Simulation summary

r²SCAN+rVV10 with HSE06 band edges run on tetragonal AgGaS2(103)/tetragonal CuAlSe2(103) stack, lattice match 2 (remark: not checked against measurements) finished: valence offset (film less substrate) = -0.50 eV, conduction offset (film less substrate) = -0.54 eV
r²SCAN+rVV10 with HSE06 band edges run on sulvanite-type Cu3TaTe4(100)/cubic ZnSe(110) stack finished: valence offset (film less substrate) = 1.77 eV, conduction offset (film less substrate) = 1.06 eV